In2AlP3 [P3m1], Hg substituting for In (site 2 of 2), 12.5% Hg by PBE0 → computed gap between the highest occupied and lowest unoccupied levels 0.000 eV
Hf3TiS8 [P2/m], neutral Hf vacancy (site 3 of 3), 24-atom cell by PBE+D3(BJ) (remark: doubtful: the moment doesn't fit the electron count, so bands are partly filled on this k-mesh) → computed gap between the highest occupied and lowest unoccupied levels 0.000 eV
HfZrS4 [P-3m1], As substituting for S (site 2 of 4), 1 in 24 by DFT (LDA) → computed gap between the highest occupied and lowest unoccupied levels 0.000 eV
ordered Sn0.5Ge0.5 [P3m1, No. 156], Mn-for-Sn substitution (site 3 of 4), substituted fraction x = 1/16 by DFT-PBEsol (remark: doubtful: the moment doesn't fit the electron count, so bands are partly filled on this k-mesh) → computed gap between the highest occupied and lowest unoccupied levels 0.000 eV
SnSi3C4 [P-43m], neutral Sn vacancy, 64-atom cell by DFT-PBEsol → computed gap between the highest occupied and lowest unoccupied levels 0.000 eV
SnSi3 [P3m1], neutral Sn vacancy, 36-atom cell by DFT (r2SCAN) → computed gap between the highest occupied and lowest unoccupied levels 0.000 eV
Ga2S2Te [I41md, No. 109], neutral Ga antisite on the Te site, periodic cell with 30 atoms by DFT-PBE → computed gap between the highest occupied and lowest unoccupied levels 0.133 eV
ordered WSe0.5Te1.5 [P3m1, No. 156], Ta-for-W substitution (next to 3 Se and 3 Te), with 25% tantalum by B3LYP (remark: doubtful: the moment doesn't fit the electron count, so bands are partly filled on this k-mesh) → computed gap between the highest occupied and lowest unoccupied levels 0.000 eV, net μ_spin per cell 0.521 μB, largest local spin magnetic moment μ_spin 0.336 μB
Pb6SSe3Te2 [Pm, No. 6], neutral Se antisite on the Pb site (site 6 of 6), periodic cell with 24 atoms by optB86b-vdW → computed gap between the highest occupied and lowest unoccupied levels 0.000 eV
ordered Ge0.75Si0.25O2 [C2, No. 5], Sb-for-Ge substitution (site 2 of 2), substituted fraction x = 1/6 by HSE06@PBE → computed gap between the highest occupied and lowest unoccupied levels 1.621 eV, net μ_spin per cell 1 μB, largest local spin magnetic moment μ_spin 0.187 μB
ordered In0.8Al0.2As [Cm, No. 8], neutral As vacancy (site 4 of 5), periodic cell with 30 atoms by DFT-PBE (remark: doubtful: the moment doesn't fit the electron count, so bands are partly filled on this k-mesh) → computed gap between the highest occupied and lowest unoccupied levels 0.000 eV
ordered Ge0.6Si0.4 [R3m, No. 160], P-for-Ge substitution (site 1 of 6), with 16.7% phosphorus by GFN1-xTB (tight binding) → computed gap between the highest occupied and lowest unoccupied levels 0.000 eV
SnSi2Ge3 [Cm, No. 8], Sb-for-Ge substitution (site 6 of 6), substituted fraction x = 1/18 by DFT-PBE → computed gap between the highest occupied and lowest unoccupied levels 0.000 eV, computed largest spacing between adjacent energy levels near the Fermi level 0.272 eV
LiPdO6Cl [P312, No. 149], neutral H in an interstitial position, periodic cell with 27 atoms by PBE0@PBE → computed gap between the highest occupied and lowest unoccupied levels 1.903 eV, net μ_spin per cell 0.998 μB, largest local spin magnetic moment μ_spin 0.119 μB
In5AlSb6 [Pmm2, No. 25] by DFT-PBE (remark: doubtful: the k-points may have missed a band edge, or a crossing of bands) → computed gap between the highest occupied and lowest unoccupied levels 0.017 eV
InGaAs2 [P1] by DFT (r2SCAN) → computed gap between the highest occupied and lowest unoccupied levels 0.147 eV
2H-WSe2, vanadium-for-W substitution, biaxial ε∥ = -0.5% on (0001), 25% V by hybrid DFT (HSE06) → computed gap between the highest occupied and lowest unoccupied levels 0.427 eV, net μ_spin per cell 1 μB, largest local spin magnetic moment μ_spin 1.134 μB
AsSbSTe2 [R3m], P substituting for S, 1 in 7 by optB88-vdW → computed gap between the highest occupied and lowest unoccupied levels 0.000 eV
ordered Ge0.25Si0.75 [P2/m, No. 10], neutral Si vacancy (next to 4 Si), periodic cell with 32 atoms by DFT (LDA) (remark: doubtful: the moment doesn't fit the electron count, so bands are partly filled on this k-mesh) → computed gap between the highest occupied and lowest unoccupied levels 0.000 eV
ordered Sn0.0625Ge0.0625Si0.875 [P-42m, No. 111], Ga-for-Si substitution (site 5 of 5), substituted fraction x = 1/28 by DFT-PBEsol → computed gap between the highest occupied and lowest unoccupied levels 0.000 eV
BPS4 [I222, No. 23], neutral P antisite on the S site, +2.4% biaxial strain in the (001) plane, 36-atom supercell by r2SCAN0 → computed gap between the highest occupied and lowest unoccupied levels 2.839 eV, net μ_spin per cell 1 μB, largest local spin magnetic moment μ_spin 0.367 μB
ferroelectric LiTaO3 [R3c], Hf substituting for Ta, 12.5% Hf by PBE0 → computed gap between the highest occupied and lowest unoccupied levels 0.000 eV, net μ_spin per cell 1 μB, largest local spin magnetic moment μ_spin 0.151 μB
ordered Na0.75Li0.25S [P3m1, No. 156], N-for-S substitution (site 4 of 8), with 12.5% nitrogen by DFT-PBEsol → computed gap between the highest occupied and lowest unoccupied levels 0.000 eV
ilmenite CoTiO3, Nb-for-Ti substitution, substituted fraction x = 1/8 by DFT (r2SCAN) → computed gap between the highest occupied and lowest unoccupied levels 0.330 eV
In3Ga3As5Sb [P3m1, No. 156], P-for-As substitution (site 1 of 5), substituted fraction x = 1/20 by hybrid DFT (HSE06) → computed gap between the highest occupied and lowest unoccupied levels 0.000 eV
ordered KTa0.5Nb0.5O3 [P4/mmm, No. 123], Ru-for-Nb substitution, substituted fraction x = 1/4 by HSE06@PBE → computed gap between the highest occupied and lowest unoccupied levels 1.967 eV, net μ_spin per cell 3 μB, largest local spin magnetic moment μ_spin 1.772 μB
Hg2ZnTe3 [Imm2, No. 44] by r2SCAN+D3(BJ) → computed gap between the highest occupied and lowest unoccupied levels 0.116 eV
ordered AlP0.5As0.5 [P3m1, No. 156], neutral As vacancy (site 2 of 2), periodic cell with 32 atoms by r2SCAN0 → computed gap between the highest occupied and lowest unoccupied levels 0.000 eV
half-Heusler YPtSb, Sc-for-Y substitution, substituted fraction x = 1/8 by PW91 → computed gap between the highest occupied and lowest unoccupied levels 0.181 eV
ordered Ge0.25Si0.75O2 [Immm, No. 71], Fe-for-Si substitution (site 1 of 2), substituted fraction x = 1/9 by hybrid DFT (HSE06) → computed gap between the highest occupied and lowest unoccupied levels 2.098 eV, net μ_spin per cell 2 μB, largest local spin magnetic moment μ_spin 1.853 μB
ordered AlAs0.875Sb0.125 [Pm, No. 6], neutral Al antisite on the As site (site 6 of 7), periodic cell with 32 atoms by DFT (LDA) → computed gap between the highest occupied and lowest unoccupied levels 0.000 eV
ordered GaAs0.5Sb0.5 [P3m1, No. 156], neutral As self-interstitial, periodic cell with 36 atoms by DFT (LDA) → computed gap between the highest occupied and lowest unoccupied levels 0.000 eV